Crystal, Space group, Case, Method, Energy relative to the unstrained cell [meV/atom], "Uniaxial stress, positive in tension [GPa]"
Y₂HfGeO₇, Cm, "+1.6% uniaxial strain along [010], other dimensions held", GGA-PBEsol, 1.361, 2.170